pristine Co(0001), surface Co atom (bonded to 9 Co, and to C and O of the adsorbate; level with the adsorbate-free surface's top heavy atom; one of 3 alike) beside intact adsorbed Mo(CO)6, coverage 1.19 per nm² by r2SCAN on r2SCAN+rVV10 geometries (remark: at best metastable, as a reacted form is lower) → Bader charge of Co (ground state) 0.17 e, Bader charge of Co (with the core hole, counting its charge) 0.05 e, local spin moment of Co (ground state) 1.70 μB, local spin moment of Co (with the core hole) 0.44 μB
InP(110) surface carrying 1.4 adsorbed fluorine atoms per nm², with no adsorbates beforehand, 1.47 nm² cell by r2SCAN+rVV10 (remark: from a provisional projection) → mean F-P ICOHP (added F bonded to 1 P) -7.82 eV, mean F-P bond order ICOBI (added F bonded to 1 P) 0.70
gas-phase reaction Si(NCO)(NMe2)3 → Si(NMe2)3 + NCO by CCSD(T)//PBE0-D3(BJ) (remark: not checked against measurements) → bond dissociation enthalpy at 298 K 530.2 kJ/mol
bare W(110), surface W atom (bonded to 10 W, and to O of the adsorbate; 0.1 Å above the adsorbate-free surface's top heavy atom; one of 2 alike) beside intact adsorbed Mo(CO)6, coverage 0.88 per nm² by r2SCAN ΔSCF on r2SCAN+rVV10 geometries (remark: its lab check passed, but had no case like this; at best metastable, as a reacted form is lower) → core-level W 4f7/2 binding energy (from the Fermi level, calibrated to one measured line) 31.36 eV, core-level W 4f7/2 binding-energy shift (relative to the substrate's own line) -0.03 eV, initial-state part of the W 4f7/2 shift (relative to the substrate's own line) 0.14 eV, final-state (screening) part of the W 4f7/2 shift (relative to the substrate's own line) -0.17 eV
orthorhombic NbRh in Pmma by DFT-r2SCAN (remark: not checked against measurements; the lattice has imaginary phonons at 295 K in one or more functionals) → Fermi surface area summed over both spins 37.6 Å⁻², mean Fermi velocity 4.98 ×10⁵ m/s, density of states at the Fermi level 0.813 states/(eV atom)
Cl-transfer step from adsorbed IrCl3 to the Ir(111) surface, IrCl3* → IrCl2* + Cl* by rev-vdW-DF2 (remark: this method puts whole depositions too far uphill; a bond is so stretched that an adsorbate may be little more than its pieces) → reaction energy (each species adsorbed separately) -0.30 eV
a-SiO2 with OH coverage of 4.1 nm⁻², C atom (in a molecule with no bond to the surface; bonded to 3 H and C; one of 2 alike) of intact adsorbed acetone, coverage 0.69 per nm² by HSE06 ΔSCF on r2SCAN+rVV10 geometries (remark: its lab check passed, but had no case like this; one small patch, and a learned potential made the glass; the surface is metastable, as it has a lower form; at best metastable, as a reacted form is lower) → core-level C 1s binding energy (from the vacuum level of the adsorbate-free surface, calibrated to one measured line) 291.07 eV
gaseous MoH, name: molybdenum monohydride by ωB97X-D3(BJ) → Hirshfeld charge on the Mo atom 0.18 e, Hirshfeld charge on the H atom -0.18 e, Hirshfeld spin population on the Mo atom 4.99, Hirshfeld spin population on the H atom 0.01
wurtzite AlN, (0001) film at +1% biaxial strain, uniform polarization reversal through the layered hexagonal structure by r2SCAN+rVV10 (remark: not checked against measurements) → switching barrier 356.3 meV per formula unit
MgCl2 (10-14) surface, ligand transfer Cl* + Hacac → acac* + HCl, which hands acac to a top Mg atom (originally bonded to 5 Cl), 1.56 nm² cell by r2SCAN+rVV10 (remark: the saddle may be that of another motion) → O-Mg distance at the transition state (a bond that the reaction forms) 1.97 Å, H-Cl distance at the transition state (a bond that the reaction forms) 1.29 Å, H-O distance at the transition state (a bond that the reaction breaks) 3.33 Å, Cl-Mg distance at the transition state (a bond that the reaction breaks, shorter of two) 2.62 Å, Cl-Mg distance at the transition state (a bond that the reaction breaks, longer of two) 3.63 Å, lower bound on the transition state's imaginary frequency 82 cm-1
pristine Cu(111), Ru atom (in C8H8O2Ru; bonded to 6 C, and to 3 Cu of the surface) of reacted tricarbonyl(1,3-cyclohexadiene)ruthenium (split into C8H8O2Ru (on Cu) and CO (on Cu)), coverage 1.14 per nm² by r2SCAN on r2SCAN+rVV10 geometries (remark: other products may be lower) → Bader charge of Ru (ground state) 0.50 e, Bader charge of Ru (with the core hole, counting its charge) 0.15 e, adsorbate's gain of Bader electrons with the core hole (which overstates the charge transfer) 0.93
Si(100)-(2×1), with one H on each dimer atom, reaction GeCl4 → GeCl3* + Cl* (opening one of the surface's Si-Si bonds), 1.18 nm² cell, gas at 10 Pa by transition-state theory on ωB97M-V//r2SCAN+rVV10 (remark: r2SCAN+rVV10 missed its lab check on sticking probabilities; from a constrained structure, not a true saddle; with estimated vibrations) → log10 of the rate constant of the reaction from the adsorbed state in s⁻¹ (250 °C) -5.2